Calculated properties

Calculations on the elementary reaction Ru(acac)3(ads) → Ru(CH$_{3}$C(O)CHC(CH$_{2}$)O)(acac)2(ads) + H(ads) on the Ru(10-11) surface (acac: acetylacetonate) with harmonic transition-state theory on optB88-vdW//rev-vdW-DF2 (remark: the same calculation in rev-vdW-DF2 missed its lab check on barriers; the barrier may be far too high, as the path may not begin at the reactant's lowest pose) yield a log10 of the reaction probability per gas-surface collision at 300 °C of 0.0.
Calculations on N$_{2}$H$_{4}$* → 2 NH$_{2}$* on Cp-precovered Mo(110) (2.3 Cp/nm²) (1.75 nm² surface supercell) with harmonic transition-state theory on r²SCAN+rVV10//rev-vdW-DF2 (remark: the same calculation in rev-vdW-DF2 missed its lab check on clean surfaces' barriers; any barrier to entering the layer is left out) yield a log10 of the reactive uptake coefficient at 300 °C, excluding site blocking by the layer of 0.0.